Sn4Pd3MgCa2 (P-4m2) by r2SCAN -> bare plasma frequency ωpl 5.15 eV, √⟨v_F²⟩ 7.17 ×10⁵ m/s, λ × ρ0 13.7 ×10⁻¹⁶ Ω m², lowest Drude plasma frequency 4.47 eV, largest principal value of ωp 5.46 eV, ρλ along the most favorable axis 11.9 ×10⁻¹⁶ Ω m²
ReC2O2I2 (R-3) by r²SCAN+rVV10 -> compression modulus 10 GPa
MgSrBaP2 (Cmc2_1) by r²SCAN+rVV10 -> effective mass of electrons 0.40 m_0
SrCaO2 (I41/amd) by r2SCAN -> average volume of strontium atoms by Bader partitioning 16.3 Å^3, average volume of calcium atoms by Bader partitioning 12.3 Å^3, average volume of oxygen atoms by Bader partitioning 16.7 Å^3
PtCuNaO4 (Imma) by HSE06 -> computed smallest direct gap 2.07 eV, computed band gap in the presence of spin-orbit coupling 2.01 eV
AuPdZrSc (F-43m) by r2SCAN -> atomic volume 19.0 Å³ per atom
CaSi (calcium monosilicide) (P2_12_12_1) by r²SCAN shifted to the HSE06 gap -> RI at 589 nm (along a) 3.92, refractive index for 589 nm light polarised parallel to the b-axis 4.32, index of refraction for c-polarized light (589 nm) 4.58
ZnPtPdMg (I-4m2) by r2SCAN -> volume-specific absorption cross-section σ_abs/V of a small sphere in H₂O (400–700 nm) 23 μm²/μm³, volume-specific absorption cross-section σ_abs/V of a small sphere in H₂O (700–1350 nm) 4.4 μm²/μm³
Au2LaBa (P2_1/m) by r2SCAN -> real permittivity ε′ at 633 nm -5.6, ε″(633 nm) 11
CrP2O7 (C2) by HSE06 -> magnitude of the largest Cr magnetic moment within atomic spheres 1.72 μ_B
TiO5Se (C2/c) by r2SCAN -> me* (3° from a*) 1.9 m_0, electron m* at 3° relative to the c axis 16 m_0, electron effective mass along [010] 45 m_0
GaMnMg2N4 (Pmn2_1) by r2SCAN -> 3d-projected electron count per Mn site in the occupied bands 5.0, Mn 3d-band center vs. VBM (occupied states) -4.13 eV, 4s-projected electron count per Ga site in the occupied bands 0.8, Ga 4s-band center vs. VBM (occupied states) -9.41 eV, 4p-projected electron count per Ga site in the occupied bands 1.0, Ga 4p-band center vs. VBM (occupied states) -4.59 eV